Simulation summary

Compound, System, Method, Remark, "σ_peak (O K-edge absorption, 1st of 3 peaks) [Mb]", X-ray absorption cross-section σ at the 2nd of 3 O K-edge peaks [Mb], σ_abs at the 3rd of 3 O K-edge peaks [Mb]
a-InGaZnO (In:Ga:Zn = 5:1:3), "O atom (neighbours Zn at 2.11 Å (which has 5 O), In at 2.11 Å (5 O), Zn at 2.12 Å (5 O), In at 2.21 Å (6 O)), quenched structure 5, no defects, broadening of 1 eV, energy axis shifted so the ZnO peak matches experiment", LAK with a full core hole on r2SCAN geometries, not checked against measurements; a learned potential made the glass, 0.93, 0.71, 0.39